Computed values

Within HSE06 hybrid DFT, KAgP2O6 (space group #14) is found to have a computed direct band gap of 4.78 eV and a computed E_g (with SOC) of 4.73 eV.